anti-CdI2-type Ti2O [P-3m1]
functional: r2SCAN
bare conduction-electron plasma energy E<sub>p</sub>: 3.80 eV
lowest principal unscreened plasma frequency: 3.19 eV
lowest plasmon frequency: 6.72 eV
solar absorptance at zero transmittance: 47 %
VLT (10 nm film): 27 %
width of the hyperbolic frequency range: 0.00 eV

Sr<sub>2</sub>PdGa<sub>10</sub> [I4/mmm]
functional: r2SCAN
bare conduction-electron plasma energy E<sub>p</sub>: 4.92 eV
lowest principal unscreened plasma frequency: 2.88 eV
lowest plasmon frequency: 13.26 eV
plasmonic FOM (−Re ε/Im ε) at 633 nm: 0.05
solar absorptance at zero transmittance: 36 %
VLT (10 nm film): 20 %

Hf<sub>2</sub>CS MAX phase [P6<sub>3</sub>/mmc]
functional: r2SCAN
bare conduction-electron plasma energy E<sub>p</sub>: 3.43 eV
lowest principal unscreened plasma frequency: 2.62 eV
lowest plasmon frequency: 21.56 eV
plasmonic FOM (−Re ε/Im ε) at 633 nm: 0.32
solar absorptance at zero transmittance: 46 %
VLT (10 nm film): 40 %

CaZn<sub>5</sub>Al<sub>2</sub> [Immm]
functional: r2SCAN
bare conduction-electron plasma energy E<sub>p</sub>: 5.83 eV
lowest principal unscreened plasma frequency: 5.06 eV
lowest plasmon frequency: 12.72 eV
plasmonic FOM (−Re ε/Im ε) at 633 nm: 0.08
solar absorptance at zero transmittance: 32 %
VLT (10 nm film): 16 %

HfGa<sub>3</sub> [I4/mmm]
functional: r2SCAN
bare conduction-electron plasma energy E<sub>p</sub>: 5.12 eV
lowest principal unscreened plasma frequency: 3.92 eV
lowest plasmon frequency: 15.21 eV
solar absorptance at zero transmittance: 39 %
VLT (10 nm film): 11 %
width of the hyperbolic frequency range: 0.00 eV

SmGa [Cmcm]
functional: r2SCAN
bare conduction-electron plasma energy E<sub>p</sub>: 3.00 eV
lowest principal unscreened plasma frequency: 2.51 eV
lowest plasmon frequency: 13.15 eV
solar absorptance at zero transmittance: 52 %
VLT (10 nm film): 35 %
width of the hyperbolic frequency range: 0.00 eV

Mg<sub>2</sub>AgZn<sub>3</sub> [Fmmm]
functional: r2SCAN
bare conduction-electron plasma energy E<sub>p</sub>: 7.19 eV
lowest plasmon frequency: 10.94 eV
plasmonic FOM (−Re ε/Im ε) at 633 nm: 0.44
solar absorptance at zero transmittance: 21 %
VLT (10 nm film): 13 %
width of the hyperbolic frequency range: 0.00 eV

CuSi [Pnma]
functional: r2SCAN
bare conduction-electron plasma energy E<sub>p</sub>: 3.12 eV
lowest principal unscreened plasma frequency: 2.17 eV
lowest plasmon frequency: 17.74 eV
solar absorptance at zero transmittance: 41 %
VLT (10 nm film): 10 %
width of the hyperbolic frequency range: 0.00 eV

CaCuAs<sub>2</sub> [Pnma]
functional: r2SCAN
bare conduction-electron plasma energy E<sub>p</sub>: 3.24 eV
lowest principal unscreened plasma frequency: 2.12 eV
lowest plasmon frequency: 15.54 eV
solar absorptance at zero transmittance: 56 %
VLT (10 nm film): 48 %
width of the hyperbolic frequency range: 0.00 eV

Ni<sub>5</sub>As<sub>4</sub> [C2/m]
functional: r2SCAN
bare conduction-electron plasma energy E<sub>p</sub>: 3.94 eV
lowest principal unscreened plasma frequency: 3.21 eV
lowest plasmon frequency: 19.62 eV
plasmonic FOM (−Re ε/Im ε) at 633 nm: 0.42
solar absorptance at zero transmittance: 37 %
VLT (10 nm film): 29 %

LaPd<sub>3</sub>B [P4mm]
functional: r2SCAN
bare conduction-electron plasma energy E<sub>p</sub>: 3.45 eV
lowest principal unscreened plasma frequency: 3.11 eV
lowest plasmon frequency: 10.05 eV
plasmonic FOM (−Re ε/Im ε) at 633 nm: 0.03
solar absorptance at zero transmittance: 44 %
VLT (10 nm film): 27 %

Rh7Te [Fm-3m]
functional: r2SCAN
bare conduction-electron plasma energy E<sub>p</sub>: 5.91 eV
lowest plasmon frequency: 21.25 eV
plasmonic FOM (−Re ε/Im ε) at 633 nm: 0.59
solar absorptance at zero transmittance: 25 %
VLT (10 nm film): 12 %
⟨ε<sub>2</sub>^inter⟩ (800–2500 nm): 75

Mg<sub>2</sub>Ag<sub>5</sub>In [Pbam]
functional: r2SCAN
bare conduction-electron plasma energy E<sub>p</sub>: 7.50 eV
lowest principal unscreened plasma frequency: 7.26 eV
lowest plasmon frequency: 8.36 eV
plasmonic FOM (−Re ε/Im ε) at 633 nm: 1.1
solar absorptance at zero transmittance: 18 %
VLT (10 nm film): 26 %

Hf<sub>5</sub>Si<sub>3</sub> [P6<sub>3</sub>/mcm]
functional: r2SCAN
bare conduction-electron plasma energy E<sub>p</sub>: 3.03 eV
lowest principal unscreened plasma frequency: 2.63 eV
lowest plasmon frequency: 18.96 eV
solar absorptance at zero transmittance: 47 %
VLT (10 nm film): 21 %
width of the hyperbolic frequency range: 0.00 eV

YAu<sub>3</sub>Al<sub>2</sub> [Cmmm]
functional: r2SCAN
bare conduction-electron plasma energy E<sub>p</sub>: 5.71 eV
lowest principal unscreened plasma frequency: 5.34 eV
lowest plasmon frequency: 12.40 eV
plasmonic FOM (−Re ε/Im ε) at 633 nm: 0.15
solar absorptance at zero transmittance: 39 %
VLT (10 nm film): 31 %

Y<sub>2</sub>Mg<sub>3</sub>Au<sub>4</sub> [P-3m1]
functional: r2SCAN
bare conduction-electron plasma energy E<sub>p</sub>: 4.72 eV
lowest principal unscreened plasma frequency: 4.00 eV
lowest plasmon frequency: 11.76 eV
plasmonic FOM (−Re ε/Im ε) at 633 nm: 0.87
solar absorptance at zero transmittance: 32 %
VLT (10 nm film): 38 %

Ca<sub>3</sub>Pd<sub>9</sub>GeB<sub>2</sub> [P-3m1]
functional: r2SCAN
bare conduction-electron plasma energy E<sub>p</sub>: 3.22 eV
lowest principal unscreened plasma frequency: 3.10 eV
lowest plasmon frequency: 10.56 eV
plasmonic FOM (−Re ε/Im ε) at 633 nm: 0.03
solar absorptance at zero transmittance: 44 %
VLT (10 nm film): 27 %

InNb<sub>4</sub>S<sub>8</sub> [F-43m]
functional: r2SCAN
bare conduction-electron plasma energy E<sub>p</sub>: 1.10 eV
lowest plasmon frequency: 0.53 eV
transparency window width above the plasmon energy: 0.00 eV
solar absorptance at zero transmittance: 69 %
VLT (10 nm film): 46 %
⟨ε<sub>2</sub>^inter⟩ (800–2500 nm): 4.3

LaV<sub>2</sub>Ge<sub>2</sub> [I4/mmm]
functional: r2SCAN
bare conduction-electron plasma energy E<sub>p</sub>: 2.37 eV
lowest principal unscreened plasma frequency: 1.05 eV
lowest plasmon frequency: 15.55 eV
solar absorptance at zero transmittance: 50 %
VLT (10 nm film): 23 %
width of the hyperbolic frequency range: 0.00 eV

Pd12Sn3Sb [P4/mmm]
functional: r2SCAN
bare conduction-electron plasma energy E<sub>p</sub>: 2.62 eV
lowest principal unscreened plasma frequency: 2.17 eV
lowest plasmon frequency: 21.23 eV
plasmonic FOM (−Re ε/Im ε) at 633 nm: 0.25
solar absorptance at zero transmittance: 36 %
VLT (10 nm film): 16 %

LaRh<sub>4</sub>B<sub>4</sub> [P4<sub>2</sub>/n]
functional: r2SCAN
bare conduction-electron plasma energy E<sub>p</sub>: 2.32 eV
lowest principal unscreened plasma frequency: 1.74 eV
lowest plasmon frequency: 16.01 eV
solar absorptance at zero transmittance: 48 %
VLT (10 nm film): 23 %
width of the hyperbolic frequency range: 0.00 eV

Ti<sub>6</sub>IrN [P-1]
functional: r2SCAN
bare conduction-electron plasma energy E<sub>p</sub>: 2.15 eV
lowest principal unscreened plasma frequency: 1.62 eV
lowest plasmon frequency: 16.26 eV
solar absorptance at zero transmittance: 43 %
VLT (10 nm film): 18 %
width of the hyperbolic frequency range: 0.00 eV

Na3Ba(O2)4 [I4/mmm]
functional: r2SCAN
bare conduction-electron plasma energy E<sub>p</sub>: 1.54 eV
lowest principal unscreened plasma frequency: 0.92 eV
lowest plasmon frequency: 1.89 eV
transparency window width above the plasmon energy: 8.04 eV
solar absorptance at zero transmittance: 58 %
VLT (10 nm film): 100 %

Ag4InGa2 [Cmmm]
functional: r2SCAN
bare conduction-electron plasma energy E<sub>p</sub>: 7.22 eV
lowest principal unscreened plasma frequency: 6.95 eV
lowest plasmon frequency: 11.18 eV
plasmonic FOM (−Re ε/Im ε) at 633 nm: 0.84
solar absorptance at zero transmittance: 23 %
VLT (10 nm film): 21 %